Computed values

## HfO$_2$($\bar{1}$11) (monoclinic, fluorinated, 18.3 F/nm²), one impact of a neutral 25 eV Xe atom, normal incidence aimed 1.14 Å from F and 1.30 Å from Hf, these being 1.0 Å above and 0.5 Å below the top respectively, slab at 0 K, at F$_{max}$ on the projectile
r²SCAN results
remark: not checked against measurements; one trajectory, not a mean
potential energy (relative to the slab at rest and the projectile far away): 11.93 eV

## Si(100)-(2×1), with one F on each dimer atom, one impact of a neutral 25 eV H atom, incident along the normal, aimed at a point 0.1 Å from the highest Si atom, on a line that passes 0.59 Å from F 1.5 Å above the top and 0.10 Å from Si at the top, slab at 0 K, at the moment of the greatest force on the projectile
r2SCAN+rVV10 on r2SCAN geometries results
remark: not checked against measurements; the pseudopotentials make the closest collision's repulsion too low; one trajectory, not a mean
potential energy (relative to the slab at rest and the projectile far away): 18.74 eV